Computed values

Task: estimate the r²SCAN result for a vacant C site near the interface of SiO$_2$ on 4H-SiC(1$\bar{1}$00) (site coordinated to 4 Si in the 4H-SiC layer, at a distance of 1.2 Å from interface 2) (remark: one site in one model; shallow levels aren't counted; the carrier is trapped on other atoms nearby; involves a charge that breaks a bond of the interface's own).
Answer: stable charge state in the p-type limit (E$_F$ at the top of the 4H-SiC valence band) 2 e and defect charge state with the Fermi level at the conduction band edge of 4H-SiC -2 e